Simulation summary

| compound | space group | theory | bulk modulus K [GPa] |
|---|---|---|---|
| ScAl3B8 | P6/mmm | r2SCAN | 200 |
| Ti2CoAl3 | R-3m | PBEsol | 141 |
| Sr2CuZn | R3m | PBEsol | 23 |
| BePbSn2Te4 | P2/m | PET-OMAD-S (machine-learned potential) | 48 |
| WMoVCrC2 | P4mm | HSE06 | 336 |
| CaRu2SiP | I4mm | PET-OMat-S (machine-learned potential) | 118 |
| TiPdZn2 | Pmmn | MACE-MPA-0 (machine-learned potential) | 123 |
| NaLiMgTe2 | P3m1 | PET-MAD-S 1.6 (machine-learned potential) | 23 |